decomposition of adsorbed CCHCCHCHCHCO to adsorbed CHCHCHCCHC and adsorbed CO on the Rh(111) surface
functional: r2SCAN+rVV10//rev-vdW-DF2
remark: not checked against measurements; the slab's lower magnetic state isn't used
reaction energy (each species adsorbed separately): -0.46 eV